Al(100) slab, initially bare, with H surface coverage of 3.1 atoms per square nanometre, reaction 1/2 H2(g) → H(surface), cell area 1.27 nm² / r2SCAN+rVV10 (remark: this method missed its lab check) / avg. reaction energy, zero to current coverage: -0.02 eV / coverage-averaged reaction energy, 0.8 nm⁻² → this coverage: -0.04 eV